{"formula": "Nb2HfS6", "sg": "P-31m, No. 162", "xc": "r2SCAN+D3(BJ)", "remark": "without LO-TO splitting", "top optical phonon [cm⁻¹]": 373}
{"formula": "ordered In0.625Al0.375N", "sg": "Cm, No. 8", "xc": "HSE06", "remark": "without LO-TO splitting", "top optical phonon [cm⁻¹]": 739}